With RPBE, we obtain for Si diffusion along the Σ17 (530)[001] symmetric tilt grain boundary in bcc W (remark: the same calculation in r2SCAN missed its lab check) a ΔE$_{sub}$ of Si relative to the most stable Si state there of 0.06 eV, a relative stability of the Si_W–V_W pair (energy above the most stable Si state there) of 1.06 eV and a relative energy of the Si interstitial or interstitialcy, referenced to the most stable Si state there of 0.00 eV.

Calculations on Si diffusion along the (11$\bar{2}$4)[1$\bar{1}$00] symmetric tilt grain boundary in hcp Ru with PBEsol (remark: the same calculation in r2SCAN missed its lab check) yield a ΔE$_{sub}$ of Si relative to the most stable Si state there of 0.01 eV, a relative stability of the Si_Ru–V_Ru pair (energy above the most stable Si state there) of 1.43 eV and a relative energy of the Si interstitial or interstitialcy, referenced to the most stable Si state there of 0.00 eV.